Simulation summary

Calculations on intermetallic La3RhAu [Cmcm, no. 63] with GGA-PBEsol yield a ΔE_f of -0.59 eV/atom.
Calculations on the (100) surface of RbMgSb [P4/nmm] (21.8 Å film) with DFT-LDA yield a computed band gap of 0.93 eV.
Calculations on a neutral Al-on-Ni antisite in Nb2NiAl3 [P63/mmc] (36-atom cell, from the pure elements) with HSE (remark: doubtful: it includes the strain energy of another functional's geometry) yield an E_f of 0.65 eV.
With GGA-PBEsol, we obtain for the (001) surface plane of intermetallic Fe3Co2Ni7 [C2, no. 5] (18.1 Å thick layer) a workfunction of 5.20 eV.